Calculated properties

As substituting for Si at the Σ9 (221)[1-10] symmetric tilt grain boundary in fluorite CoSi2, one solute atom per 1.27 nm² by RPBE (remark: not checked against measurements) -> min E_seg vs. substitutional solute in bulk CoSi2 (E_seg < 0: segregation favored) -0.29 eV
Cl substituting for Co at the coincidence interface of Si-terminated CoSi2(111) with Ta-terminated WC-type TaN(0001), one solute atom per 0.86 nm², matched at 7:12 surface cells, rotated by 10.9°, TaN strained by -2.2% and -2.2% by RPBE (remark: not checked against measurements; an idealized interface, with no sites tried inside the TaN; the solute relaxes over 1 Å off that site) -> min E_seg vs. substitutional solute in bulk CoSi2 (E_seg < 0: segregation favored) -0.56 eV